harmonic transition-state theory on optB88-vdW//rev-vdW-DF2 predicts that the reaction CH3CH2OH* → CH2CH2OH* + H* on Ir(111) precovered with 2.5 Me-amd per nm² (1.61 nm² cell, Me-amd: N,N'-dimethylacetamidinate) (remark: the same calculation in rev-vdW-DF2 missed its lab check on clean surfaces' barriers) has a log10 of the forward rate constant in s⁻¹ (200 °C) of 0.9, a log10 of the forward rate constant in s⁻¹ (300 °C) of 2.8, a log10 of the forward rate constant in s⁻¹ (400 °C) of 4.2 and a log10 of the backward rate constant in s⁻¹ (300 °C, per site at unit coverages) of 5.8.

harmonic transition-state theory on optB88-vdW//rev-vdW-DF2 predicts that Al–CH3CH(CH2)CH3 bond scission in surface-bound Al(CH3CH(CH2)CH3)3, yielding Al(CH3CH(CH2)CH3)2* and CH3CH(CH2)CH3*, on Al/Ni-terminated NiAl(110) with a coadsorbed PF3 layer of 1.8 per nm² (simulation cell of 1.64 nm² in the surface plane) (remark: the same calculation in rev-vdW-DF2 missed its lab check on clean surfaces' barriers; an adsorbed state may be short-lived; the saddle has no imaginary mode on a rigid slab; may be too fast, as any rise to the separated fragments isn't counted) has a log10 of the forward rate constant in s⁻¹ (200 °C) of 9.5, a log10 of the forward rate constant in s⁻¹ (300 °C) of 10.0 and a log10 of the forward rate constant in s⁻¹ (400 °C) of 10.3.

harmonic transition-state theory on rev-vdW-DF2 gives the reaction AlH3(N(CH3)3)* → AlH2(N(CH3)3)* + H* on Al/Ir-terminated IrAl(110) precovered with 2.9 CH2CHCH2 per nm² (1.02 nm² cell) (remark: this method missed its lab check on clean surfaces' barriers; a bond is so stretched that an adsorbate may be little more than its pieces; only an estimate, as no saddle converged; may be too fast, as any rise to the separated fragments isn't counted) a log10 of the forward rate constant in s⁻¹ (200 °C) of 8.5, a log10 of the forward rate constant in s⁻¹ (300 °C) of 9.3 and a log10 of the forward rate constant in s⁻¹ (400 °C) of 9.8.

harmonic transition-state theory on rev-vdW-DF2 gives the reaction Al(CH3)3* + MoF6* → Al(CH3)3F* + MoF5* on Mo(111) (remark: this method missed its lab check on barriers; the path may rise further; a lower minimum lies just before the saddle; only an estimate, as no saddle converged; further bonds break past the saddle) a log10 of the forward rate constant in s⁻¹ (200 °C, per site at unit coverages) of 9.5, a log10 of the forward rate constant in s⁻¹ (300 °C, per site at unit coverages) of 9.8 and a log10 of the forward rate constant in s⁻¹ (400 °C, per site at unit coverages) of 9.9.